Simulation summary

r²SCAN predicts that interstitial Rh in amorphous Zr2Al2O7 (0 charge state, average over supercells) (remark: not checked against measurements; a learned potential made the glass) has a diffusion barrier for 10 Å of travel starting at the global-minimum site of 1.79 eV.